Simulation summary

amorphous In-Ga-Zn oxide (In:Ga:Zn = 5:1:6), O atom (bonded to 1 Ga and 3 Zn; 3.57 Å from the defect) at an O vacancy holding one H (charge -1; as H on metal; the missing O was bonded to 1 In and 3 Zn; nearest metals Zn at 1.6 Å, Zn at 1.8 Å, In at 2.0 Å, Zn at 2.2 Å and Zn at 3.1 Å) by LAK on r2SCAN geometries (remark: such values missed their lab check; a learned potential made the glass; it may ionize in a larger cell; metals trap two of the electrons, and in HSE06 such forms are almost never as stable as charge +1) → ¹⁷O C_Q -3.79 MHz
monoclinic HfO2 (#14), point defect Nb_Hf, 1 × 10²⁰ defects per cm³ in the +1 charge state, phonon-carrier scattering not included, axes chosen so that a < b < c by PBEsol (partly with r2SCAN force constants) + T-matrix and Boltzmann transport (remark: the same calculation in r2SCAN missed its lab check on dopants that give free carriers; the defect's scattering is probably a little low; the host's anharmonic force constants fit less well than usual) → lattice thermal conductivity κ_lat in the [100] direction at 300 K 12.4 W/m·K, κL along b at 300 K 14.3 W/m·K, κ_lat normal to the ab plane at 300 K 10.8 W/m·K
3C-SiC, point defect Ba_C, defect charge of +4 by HSE06 (partly with r2SCAN force constants) + T-matrix (remark: not checked against measurements; the defect's scattering is probably a little low; a weak resonance can come from the cell's size; from a small supercell, whose images affect the defect strongly) → resonant frequency of phonon–defect scattering 2.1 THz
amorphous Ga-Zn mixed oxide with a molar Ga-to-Zn ratio of 1:5, Zn atom (neighbours O at 1.98, 2.00 and 2.06 Å; H at 1.67 Å; nearest metal Zn at 2.88 Å; 1.67 Å from the defect) at an O vacancy holding one H (charge -1; as H on metal; the missing O was bonded to 1 Ga and 2 Zn; nearest metals Zn at 1.8 Å, Zn at 2.1 Å, Zn at 2.7 Å, Zn at 2.7 Å and Ga at 2.9 Å) by r2SCAN (remark: not checked against measurements; a learned potential made the glass; metals trap two of the electrons, and in HSE06 such forms are almost never as stable as charge +1; without the cell's charged background, about 0.2 eV higher per unit of positive charge; with the core hole its sign may differ) → initial-state chemical shift of the Zn 1s binding energy from its mean in the defect-free film 0.19 eV, defect-induced initial-state shift in the Zn 1s binding energy of the same atom 0.74 eV
bare NiSi(010), in the setting Pnma, whose b is the shortest axis, O atom (in CO; bonded to C) of reacted Cr(CO)6 (split into C5CrO5 (on Ni and Si) and CO (on Ni)), coverage 0.89 per nm² by PBEsol ΔSCF on r2SCAN+rVV10 geometries (remark: not checked against measurements; the thin slab distorts; the surface is metastable, as it has a lower form; other products may be lower) → O 1s core-electron binding energy shift (ΔCEBE) relative to O bound to C in an isolated Cr(CO)6 molecule once the adsorbate-free substrate's work function is added -2.48 eV
decomposition TiHBr3* → TiBr3* + H* over Al-terminated γ-TiAl(110) by r2SCAN+rVV10//rev-vdW-DF2 (remark: the same calculation in rev-vdW-DF2 missed its lab check; the energy of spin polarization is rev-vdW-DF2's; the slab's lower magnetic state isn't used) → activation energy (Ea) relative to the adsorbed reactant state 0.51 eV
amorphous Ga-Zn mixed oxide with a molar Ga-to-Zn ratio of 2:1, Zn atom (neighbours O at 1.90, 1.97, 1.98 and 2.01 Å; nearest metal Ga at 3.07 Å; 4.41 Å from the defect) at an O vacancy (charge +1; the missing O was bonded to 2 Ga and 1 Zn; nearest metals Ga at 1.6 Å, Zn at 2.0 Å, Ga at 2.5 Å, Zn at 2.9 Å and Ga at 3.1 Å) by r2SCAN (remark: not checked against measurements; a learned potential made the glass; the isotropic part lacks core polarization; this form is never the stable one in HSE06) → ⁶⁷Zn isotropic hyperfine parameter A_iso 14.1 MHz, zinc-67 principal hyperfine parameter A of smallest magnitude 13.5 MHz, ⁶⁷Zn hyperfine principal value (intermediate in magnitude) 13.8 MHz, largest-magnitude principal value of the ⁶⁷Zn hyperfine tensor 15.0 MHz
polar orthorhombic (Pca21) ZrO2 with Ba on 3.12% of the cation sites and compensating vacancies on 1.56% of the O sites, +2% biaxially strained (001) film, disorder represented by a single Zr31BaO63 SQS, concerted polarization flip along the tetragonal pathway by LDA (remark: not checked against measurements; the tetragonal structure is no minimum here, so the path may pass by others) → energy barrier for polarization reversal 42.5 meV per formula unit, E_reversed − E_initial (dopants fixed in place) 34.7 meV per formula unit, ½ΔP on switching, c-axis component 44.5 μC/cm2
α-cristobalite SiO2(101) with 4.9 single silanols per nm², etch step (*O)3Si(OCH3) + HF(g) + H2O(g) → (*O)2SiF(OCH3) + *OH + H2O(g) (HF breaking the Si-O back bond, with H2O as the proton's relay), 1.63 nm² cell by r2SCAN+rVV10 → calculated HOMO–LUMO gap of the thin slab before the step, including surface states 6.26 eV, calculated HOMO–LUMO gap of the thin slab after the step (including surface states, any gaseous product removed) 6.48 eV
a-In–Ga–Zn–O with cation ratio In:Ga:Zn = 1:3:2, Ga atom (with a share of the trapped electrons; neighbours O at 1.88, 1.90 and 1.98 Å; nearest metal Ga at 2.57 Å; 1.41 Å from the defect) at an O vacancy (charge 0; the missing O was bonded to 3 Ga; nearest metals Ga at 1.4 Å, Ga at 1.7 Å, Ga at 1.9 Å, Zn at 3.5 Å and Zn at 3.5 Å) by LAK on r2SCAN geometries (remark: such values missed their lab check; a learned potential made the glass) → ⁷¹Ga QCC (C_Q) 23.6 MHz, EFG asymmetry parameter η 0.51
CH2CHNCH2(a) → CH2CNCH2(a) + H(a) on the Si-terminated (111) face of NiSi2 by rev-vdW-DF2 (remark: this method missed its lab check) → activation energy (Ea) relative to the adsorbed reactant state 1.39 eV, Ea,app (from the gas-phase reactant) -0.55 eV
freestanding rutile-type TiO2 (P42/mnm) nanosheet with (101) faces and a thickness of 6 cation layers, 2×1 surface unit cell, area 50 Å², HF adsorbed on both sides, 2 on each by PBEsol on r2SCAN+rVV10 geometries (remark: not checked against measurements; these methods wrongly put other TiO2 phases below rutile) → total energy referenced to the bulk P42/mnm rutile phase and isolated HF molecules (T = 0 K) -8.6 meV per cation